Calculated properties

Formula & Case & Method & Remark & Adsorption energy of the reacted state relative to the gas-phase molecule (negative if exothermic) [eV] \\
\hline
ClF3 adsorbed on OH-terminated amorphous InGaZnO4 (6.9 OH nm⁻²) & coverage 0.86 per nm², reacted: split into OF2Cl (with O from the surface, on In) and F (on In), 1 Cl-F bond opened & RPBE-D3//r2SCAN+rVV10 & not checked against measurements; one small patch, and a learned potential made the glass; the surface is metastable, as it has a lower form; other products may be lower & -2.06 \\